Calculated properties

1. hexagonal Ti6MnSe2 [P-62m]: r2SCAN + spin-orbit coupling orbital contribution to the Mn magnetic moment with spins oriented along the c axis 0.008 μB, manganese orbital moment m_orb for S ∥ a 0.007 μB
2. monoclinic CuOsCl6 [C2/m]: r2SCAN+U+rVV10 absolute value of the nuclear quadrupole coupling constant of osmium 306 MHz, highest NQR transition frequency for Os 154 MHz